DFT results

| Crystal | Symmetry | Theory | Remark | Result | observed |
|---|---|---|---|---|---|
| orthorhombic LuScAl2O6 | Pmc21, orthorhombic | r²SCAN | - | theoretical density 6.39 g/cm^3; signed distance to the hull of all other phases (positive above) 31 meV atom⁻¹; E_coh per atom 6.84 eV/atom | - |
| monoclinic SiSe3 | C2/m, monoclinic | r2SCAN+rVV10 | - | theoretical density 3.82 g/cm^3; signed distance to the hull of all other phases (positive above) 71 meV atom⁻¹; E_coh per atom 3.54 eV/atom | - |
| TaFe3 | Cmcm | r²SCAN | - | heat of formation 0.0 eV/atom | - |
| triclinic VSiF7 | P1, triclinic | r2SCAN+U+rVV10 | the magnetic order is undecided | total magnetic moment per atom 0.2 μ_B/atom | - |
| monoclinic CdZnSn2Sb4 | Pc, monoclinic | r2SCAN+rVV10 | - | heat of formation -0.1 eV/atom | - |
| rhombohedral BiRh3S6 | R-3m, rhombohedral | r2SCAN+rVV10 | - | heat of formation -0.4 eV/atom | - |
| CrIrSi2 | P21 | r²SCAN | - | maximum atomic magnetic moment μ_max 1.09 μB; saturation magnetisation μ_0M_s 0.23 T; spin polarization ratio at the Fermi energy (absolute value) 75 %; min(E_non-FM) − EFM 10 meV per magnetic atom | - |
| hexagonal ZrTi2 | P6/mmm, hexagonal | r²SCAN | - | theoretical density 5.27 g/cm^3; E_coh per atom 4.99 eV/atom; density of states at the Fermi energy 0.805 per eV per atom | - |
| monoclinic gold dioxide | P21/c, monoclinic | r²SCAN | - | total magnetic moment per atom 0.0 μ_B/atom | - |
| CoNi2P | C2 | r2SCAN+rVV10 | the magnetic order is undecided | total magnetic moment per atom 0.3 μ_B/atom | - |
| cubic lead dioxide | Fm-3m, cubic | r²SCAN | - | bulk modulus 162 GPa | bulk modulus = 181 GPa (CaF2 type) |
| NaSbF6 | Fm-3m | r²SCAN | - | shear modulus 11 GPa; Young's modulus 28 GPa | - |